compound & symmetry & functional & formation enthalpy [eV/atom] \\
\hline
WMo2O7 & P21 & r2SCAN+rVV10 & -2.2 \\
Mn2GaGe & P4/mmm & r2SCAN & -0.1 \\
HgZn2O3 & Pc, monoclinic & r2SCAN+rVV10 & -1.2 \\
Mn4Ni3PdCu8 & P4/mmm, tetragonal & r2SCAN & -0.1 \\
HfSnWSe6 & P21/m, monoclinic & r2SCAN+rVV10 & -0.8 \\
LaV2Cu2 & R-3m, rhombohedral & r2SCAN & -0.1 \\
InHfPSe6 & P21/c, monoclinic & r2SCAN+rVV10 & -0.6 \\
LiTiO2 & Cm, monoclinic & r2SCAN & -2.9 \\
NiGeRuO5 & P-1, triclinic & r2SCAN+U & -1.5 \\
YVCo3 & P-3m1, trigonal & r2SCAN & 0.0 \\
Ru5B2 & P-6m2, hexagonal & r2SCAN & -0.2 \\
OsSb2O7 & Cmmm, orthorhombic & r2SCAN+rVV10 & -1.2 \\
Sc5Ge2 & C2/c, monoclinic & r2SCAN & -0.6 \\
Mg2Ta9Be36C28 & P4/mmm, tetragonal & r2SCAN & -0.3 \\
PtTi2Te4 & C2/m, monoclinic & r2SCAN+rVV10 & -0.8 \\
Sc2Te2Se & C2/c & r2SCAN+rVV10 & -1.6 \\